Simulation summary

When hexagonal PdAl$_{6}$Ge$_{2}$ (P$\bar{6}$2m) is calculated with hybrid DFT (HSE06) (remark: doubtful: it includes the strain energy of another functional's geometry), the E$_{form}$ is -0.21 eV/atom.

When Cd1 In2 La1 Zn1 (I-4m2, No. 119) is calculated with OFR2, the mean atomic volume is 24.0 A^3/atom.

When tetragonal CsCdBi (P4/nmm) is calculated with PET-MAD-S 1.6 (machine-learned potential) (remark: without LO-TO splitting), the highest optical phonon frequency at Γ is 118 1/cm.

When PtTeClF (P-1) is calculated with r²SCAN+rVV10, the bulk modulus B is 32 GPa.

When Nb5VIn2 (I4/mmm) is calculated with DFT (r2SCAN), the cell length a is 4.759 Å, the c is 12.92 Å, the D$_{calc}$ is 8.454 g/cm^3 and the average nearest-neighbor distance is 2.829 Å.

We ran DFT-PBEsol on tetragonal ordered In$_{0.2}$Al$_{0.8}$Sb (I$\bar{4}$) and found that its polycrystalline shear wave velocity is 2.438 km s⁻¹ and its Debye characteristic temperature from elastic data is 259.7 K.

When wurtzite carborundum is calculated with SCAN+rVV10, the calculated smallest valence-to-conduction band gap at the same k-point is 4.478 eV. Experimentally, SiC (3C, F-43m) has a smallest direct gap of 5.8 eV (X5v-X1c critical point transition, assigned with band calculation, reflectivity).

We ran hybrid DFT (HSE06) on rhombohedral ordered Mg$_{0.4}$Zn$_{0.6}$S (R3m) (shear strain of +3.38% between the [1$\bar{1}$00] and [11$\bar{2}$0] directions) and found that its calculated bandgap is 3.43 eV.

When MgIn2Se4 (Fd-3m) is calculated with DD-RSH-CAM, the calculated bandgap is 2.09 eV.

When triclinic WMo$_{2}$ (P$\bar{1}$) (+3% equibiaxial strain in (010), other strain components zero) is calculated with DFT-PBEsol (remark: without LO-TO splitting), the highest optical phonon frequency at Γ is 236 1/cm.

We ran BLYP on rhombohedral Na$_{2}$SrGeCl$_{6}$ (R3) (remark: doubtful) and found that its effective mass of electrons is 1.83 m_e.

We ran hybrid DFT (HSE06) on tetragonal Nb$_{2}$Co (I4/mcm) (-3% biaxial strain parallel to (110)) and found that its mean atomic volume is 14.9 A^3/atom.

We ran DFT-PBEsol on orthorhombic Ta$_{3}$VW$_{4}$ (Cmmm) and found that its electron-phonon resistivity at 300 K is 6.9 uOhm cm.

When rhombohedral Na$_{2}$HfTeO$_{6}$ (R$\bar{3}$) is calculated with hybrid DFT (HSE06), the calculated smallest valence-to-conduction band gap at the same k-point is 5.074 eV.

When tetragonal LuBi$_{2}$O$_{4}$Cl (P4/mmm) is calculated with DFT (r2SCAN), the calculated smallest valence-to-conduction band gap at the same k-point is 2.097 eV.

When trigonal Ga$_{5}$AlSb$_{6}$ (P3m1) is calculated with r²SCAN+D4, the mean atomic volume is 28.6 A^3/atom.